Simulation summary

formula, system, theory, remark, result
O vacancy near the interface of HfO2/SiO2 on the Si(001) substrate, "0.1 Å inside the amorphous HfO2 layer from interface 3 (second SiO2/HfO2 boundary), 2 Hf and 1 Si neighbours bonded", HSE, one site in one model; a lower structure may be missing; this method missed its lab check, "+2/0 trap level above the silicon valence band edge 0.07 eV; E_CBM(Si) − ε(+2/0) 1.06 eV; thermodynamic charge-state transition energy (+2/0) measured from the valence band top of amorphous HfO2 3.29 eV; E_C − E_t (+2/0, a-HfO2) 2.27 eV; thermodynamic charge-state transition energy (+2/0) measured from the valence band top of amorphous SiO2 3.93 eV; E_C − E_t (+2/0, a-SiO2) 3.55 eV"
"P_Si–H near the SiO2-on-Si(001) interface, model 3", "Si side of interface 1, d = 7.7 Å", HSE, one site in one model; the passivant doesn't stay bonded at the defect; its depth differs with its charge; this method missed its lab check, +2/0 trap level above the silicon valence band edge 0.27 eV